PBEsol on r²SCAN geometries predicts that an additional rhodium atom in the amorphous Hf$_2$Si$_2$O$_5$N$_2$ matrix (E$_F$ = E$_g$/2 above the VBM) (remark: not checked against measurements; a learned potential made the glass) has a most stable charge state of 1 e.
HSE06 on r²SCAN geometries gives P on As's site at the As core of the Lomer edge dislocation in GaAs (F-43m) (Burgers vector 1/2⟨110⟩, line along ⟨110⟩, glide plane (001), core structure: 5/7 ring, one defect per 16.0 Å of line) (remark: not checked against measurements; the crystal between the cell's cores is strongly sheared) a most stable charge state (at the core, Fermi level 47% of the way up the gap) of 0.00 e and a most stable charge state (in the bulk, Fermi level 47% of the way up the gap) of 0.00 e.
r²SCAN+rVV10 on r²SCAN geometries predicts that an additional iridium atom in the amorphous Ta$_3$N$_5$ matrix (E$_F$ = E$_g$/2 above the VBM) (remark: not checked against measurements; a learned potential made the glass) has a most stable charge state of 3 e.
HSE06 on r²SCAN geometries gives Si-site Mn impurity at the 90-degree Shockley partial dislocation in Si (Fd$\bar{3}$m, cubic) (Burgers vector 1/6⟨112⟩, line along ⟨110⟩, glide plane (111), core structure: glide set, with the single-period reconstruction, one defect per 15.4 Å of line) (remark: not checked against measurements) a most stable charge state (at the core, Fermi level at mid-gap) of 0.00 e, a most stable charge state (in the bulk, Fermi level at mid-gap) of 0.00 e, a transition level above the bulk valence band (0/-1, at the core) of 0.65 eV, a transition level above the bulk valence band (+1/0, in the bulk) of 0.26 eV, a transition level above the bulk valence band (0/-1, in the bulk) of 0.61 eV and a transition level above the bulk valence band (-1/-2, in the bulk) of 1.00 eV.